{"formula": "AgSr2", "sg": "C2/m", "xc": "r²SCAN", "interband ε_2 at 0.5 eV": 67, "interband ε_2 at 0.75 eV": 44, "interband ε_2 at 1 eV": 24, "interband ε_2 at 1.25 eV": 16, "interband ε_2 at 1.5 eV": 10, "interband ε_2 at 2 eV": 6.0}